## clean (111) surface of iridium, surface Ir atom (bonded to 9 Ir, and to F of the adsorbate; level with the adsorbate-free surface's top heavy atom; one of 2 alike) beside reacted XeF2 (split into Xe (on Ir) and 2 × F (on Ir)), adsorbate coverage of 0.98 per nm²
r2SCAN ΔSCF on r2SCAN+rVV10 geometries results
remark: its lab check passed, but had no case like this; other products may be lower
Ir 4f7/2 binding energy (referenced to the Fermi level, calibrated to one measured line): 60.91 eV
ΔBE(Ir 4f7/2) vs. the substrate peak: 0.10 eV
initial-state part of BE(Ir 4f7/2) − BE(substrate Ir 4f7/2): 0.10 eV
final-state relaxation term in BE(Ir 4f7/2) − BE(substrate Ir 4f7/2): 0.00 eV